Computed values

Task: estimate the HSE06 on r²SCAN geometries result for a Ga atom (bonded to 4 O; 2.37 Å from the defect) at interstitial H (charge -1; as a hydroxyl; nearest metals Ga at 2.4 Å, Zn at 2.5 Å, Zn at 2.9 Å, Zn at 2.9 Å and Ga at 3.1 Å) in non-crystalline InGaZnO4 formed by cooling at 3 kelvin per picosecond (remark: such values missed their lab check; a learned potential made the glass; metals trap two of the electrons, and in HSE06 such forms are almost never as stable as charge +1).
Answer: ⁷¹Ga QCC (C_Q) -17.7 MHz

Q: What does r2SCAN give for a Ga atom (with a share of the trapped electrons; neighbours O at 1.84, 1.85 and 1.87 Å; nearest metal In at 2.70 Å; 1.59 Å from the defect) at an O vacancy (charge 0; the missing O was bonded to 2 In and 1 Ga; nearest metals Ga at 1.6 Å, In at 1.7 Å, In at 2.2 Å, Zn at 2.7 Å and Ga at 2.7 Å) in amorphous indium gallium zinc oxide with an atomic ratio of In:Ga:Zn = 1:3:2 (remark: such values missed their lab check; a learned potential made the glass)?
A: The ⁷¹Ga QCC (C_Q) is -7.8 MHz and the EFG asymmetry parameter η is 0.80.

Q: What does HSE06 on r²SCAN geometries give for a Ga atom (bonded to 4 O; to 5 O without the defect; 2.38 Å from the defect) at an O vacancy (charge +2; the missing O was bonded to 3 Ga; nearest metals Ga at 2.4 Å, Ga at 2.4 Å, Ga at 3.0 Å, Ga at 3.2 Å and Ga at 3.5 Å) in amorphous Ga2O3 (remark: such values missed their lab check; a learned potential made the glass; includes a lasting rearrangement of the glass; the sign means little, as η is near 1)?
A: The ⁷¹Ga QCC (C_Q) is 22.7 MHz.